{"formula": "K2LiRhF6", "sg": "Fm-3m", "xc": "r2SCANh", "theoretical minimum direct band gap [eV]": 3.802, "median photon energy hν for optical transitions [eV]": 14.33}
{"formula": "InAlPAs", "sg": "Pmm2", "xc": "DFT (r2SCAN)", "theoretical minimum direct band gap [eV]": 1.573}